DFT results

PBEsol+SOC gives Y₂FeNi in P4/mmm a net magnetic moment μ of 0.40 μ_B/atom. Measurements on unstrained MnAlGe (Cu2Sb type, P4/nmm) find a saturation moment per atom of 0.567 μB (spontaneous moment). r2SCAN-L gives Cu2Sb-type MnAlGe in P4/nmm (+2% uniaxial strain along [001]) a net magnetic moment μ of 0.73 μ_B/atom. r2SCAN+rVV10 gives RuCoAl in Cmcm (+1.6% biaxial strain in the (001) plane, other dimensions held) a net magnetic moment μ of 0.92 μ_B/atom. DFT (LDA) gives YMnRuGe₂ in F222 a net magnetic moment μ of 0.54 μ_B/atom.